DFT results

| formula | space group | theory | average DOS within approximately ±0.2 eV of the Fermi level [states/eV per atom] |
|---|---|---|---|
| SrAg2Ge2 | I4/mmm | r2SCAN+rVV10 | 0.292 |